r²SCAN run on monoclinic Sc₆AlGaSi₄ (space group C2/m), (001)-plane biaxial strain: +1.6%, cell clamped out of plane finished: ⟨dNN⟩ = 2.765 Å, distance from aluminum to the closest atom in its first coordination shell = 2.725 Å, longest Al bond length in the first coordination shell = 2.844 Å
GGA-PBEsol run on scheelite-type scandium orthovanadate (space group I4₁/a), +1.5% isotropic strain within the (001) plane finished: strain energy = 4.665 meV atom⁻¹, mean in-plane stress σ∥ (positive = tensile) = 4.694 GPa
PET-OMAD-S (machine-learned potential) run on NbTi5C6 (space group P-3m1) finished: lowest q = 0 optical phonon frequency ν_opt (minus sign if imaginary) = 110.3 1/cm
GGA-PBEsol run on BaMgO2 (space group P4/nmm) finished: lowest q = 0 optical phonon frequency ν_opt (minus sign if imaginary) = 80.15 1/cm, direction-averaged optical dielectric constant = 4.026, long-wavelength refractive index n∞ averaged over polarisation directions = 2.006, signed birefringence (nε − nω) = 0.069